When a single Al adatom on monolayer WS2 under 1.5% of biaxial tension is calculated with rev-vdW-DF2 (remark: the same calculation in r2SCAN+rVV10 missed its lab check on barriers; the program warned about an electronic state), the minimum activation energy for surface diffusion by hopping is 0.181 eV.
We ran RPBE on a single W adatom on the Cu(100) surface alloy with 25 at.% Ta in the outermost layer (remark: not checked against measurements; a lower route may have been missed; a lower site may have been missed; the adatom is metastable, as it's lower once it enters or rearranges the surface; it may sink or react before it hops; the adatom is partly embedded, or the surface buckles under it; probably depends on the cell's size; the added element's arrangement is assumed) and found that its minimum activation energy for surface diffusion by hopping is 1.043 eV.
When a single W adatom on Pt(100) is calculated with RPBE (remark: the same calculation in r2SCAN+rVV10 missed its lab check on barriers; the adatom is metastable, as it's lower once it enters or rearranges the surface; it may sink or react before it hops), the minimum activation energy for surface diffusion by hopping is 2.216 eV and the E_a (exchange mechanism, adatom with surface atom) is 0.008 eV.
We ran r2SCAN+rVV10 on a single Zr adatom on Ag(111) (remark: this method missed its lab check on barriers) and found that its minimum activation energy for surface diffusion by hopping is 0.011 eV.
When an individual antimony atom adsorbed on Si(111) whose outermost atoms are each terminated by one chlorine atom is calculated with GGA-PBEsol (remark: the same calculation in r2SCAN+rVV10 missed its lab check on barriers; a barrier under about 0.01 eV isn't resolved; the adatom is metastable, as it's lower once it enters or rearranges the surface), the minimum activation energy for surface diffusion by hopping is 0.007 eV.
We ran rev-vdW-DF2 on a single Zn adatom on monolayer MoSe2 (remark: the same calculation in r2SCAN+rVV10 missed its lab check on barriers) and found that its minimum activation energy for surface diffusion by hopping is 0.014 eV.
When a single Pt adatom on W(110) under 1.5% of biaxial compression is calculated with RPBE (remark: not checked against measurements), the minimum activation energy for surface diffusion by hopping is 0.573 eV.
When a single Fe adatom on 4H-SiC(0001), with one H on each top Si atom is calculated with rev-vdW-DF2 (remark: the same calculation in r2SCAN+rVV10 missed its lab check on barriers), the minimum activation energy for surface diffusion by hopping is 0.739 eV.
We ran r2SCAN+rVV10 on an isolated C adatom on single-layer hexagonal BN (remark: this method missed its lab check on barriers; the adatom is metastable, as it's lower once it enters or rearranges the surface; assumes that the spin changes freely along the path) and found that its minimum activation energy for surface diffusion by hopping is 0.715 eV.
When a single Ni atom adsorbed on Mo(110) at a biaxial strain of −3% is calculated with RPBE (remark: not checked against measurements), the minimum activation energy for surface diffusion by hopping is 0.384 eV.
We ran r2SCAN+rVV10 on a single Mo adatom on the Al(111) surface alloy with 25 at.% Pd in the outermost layer (remark: not checked against measurements; the adatom is partly embedded, or the surface buckles under it; functionals disagree on its spin; the added element's arrangement is assumed) and found that its minimum activation energy for surface diffusion by hopping is 0.781 eV and its E_a (exchange mechanism, adatom with surface atom) is 0.044 eV.
When a lone Ti adatom on Ti(0001) strained biaxially by −3% is calculated with RPBE (remark: not checked against measurements; the clean slab's structure differs between functionals), the minimum activation energy for surface diffusion by hopping is 0.127 eV.
When a single Co adatom on Ru(0001) with Pb in a quarter of its top layer is calculated with RPBE (remark: not checked against measurements; the adatom is metastable, as it's lower once it enters or rearranges the surface; the added element's arrangement is assumed), the minimum activation energy for surface diffusion by hopping is 0.904 eV and the E_a (exchange mechanism, adatom with surface atom) is 0.980 eV.
We ran RPBE on a chlorine adatom on iron (100) (remark: the same calculation in r2SCAN+rVV10 missed its lab check on barriers) and found that its minimum activation energy for surface diffusion by hopping is 0.061 eV.
When a single Ta adatom on monolayer MoTe2 is calculated with r2SCAN+rVV10 (remark: this method missed its lab check on barriers; the adatom is metastable, as it's lower once it enters or rearranges the surface; it may sink or react before it hops; the program warned about an electronic state), the minimum activation energy for surface diffusion by hopping is 0.649 eV.
We ran rev-vdW-DF2 on a single Ge atom adsorbed on monolayer 1T-ZrS2 (remark: the same calculation in r2SCAN+rVV10 missed its lab check on barriers) and found that its minimum activation energy for surface diffusion by hopping is 0.503 eV.